DFT results

| compound | symmetry | method | result |
|---|---|---|---|
| CoRhSe4 | P21/c | r2SCAN | N_3d(E_F) of Co in states/(eV·Co atom) 0.20; N_4d(E_F) of Rh in states/(eV·Rh atom) 0.39; N_4p(E_F) of Se in states/(eV·Se atom) 0.18 |
| TaNbFe | I4mm | r2SCAN | N_5d(E_F) of Ta in states/(eV·Ta atom) 0.35; N_4d(E_F) of Nb in states/(eV·Nb atom) 0.45; N_3d(E_F) of Fe in states/(eV·Fe atom) 0.25 |
| Mg4Rh3Au | R-3m, #166 | r2SCAN | N_4d(E_F) of Rh in states/(eV·Rh atom) 0.59; N_5d(E_F) of Au in states/(eV·Au atom) 0.068 |
| LaSn3Se6 | P21/m, #11 | r2SCAN+rVV10 | N_5d(E_F) of La in states/(eV·La atom) 0.13; N_4f(E_F) of La in states/(eV·La atom) 0.054; N_5s(E_F) of Sn in states/(eV·Sn atom) 0.24; N_5p(E_F) of Sn in states/(eV·Sn atom) 0.070; N_4p(E_F) of Se in states/(eV·Se atom) 0.26 |
| Hf3ZrAs4 | P3m1 | r2SCAN | N_5d(E_F) of Hf in states/(eV·Hf atom) 0.50; N_4d(E_F) of Zr in states/(eV·Zr atom) 0.62; N_4s(E_F) of As in states/(eV·As atom) 0.004; N_4p(E_F) of As in states/(eV·As atom) 0.045 |
| Mo3Mn3B4 | Amm2, #38 | r2SCAN | N_4d(E_F) of Mo in states/(eV·Mo atom) 0.42; N_3d(E_F) of Mn in states/(eV·Mn atom) 0.48; N_2p(E_F) of B in states/(eV·B atom) 0.067 |
| Ba2MgZn | P4/mmm | r2SCAN | N_5d(E_F) of Ba in states/(eV·Ba atom) 0.96; N_3d(E_F) of Zn in states/(eV·Zn atom) 0.004 |
| GeTe2 | Ibam, #72 | r2SCAN+rVV10 | N_4s(E_F) of Ge in states/(eV·Ge atom) 0.018; N_4p(E_F) of Ge in states/(eV·Ge atom) 0.006; N_5s(E_F) of Te in states/(eV·Te atom) 0.001; N_5p(E_F) of Te in states/(eV·Te atom) 0.18 |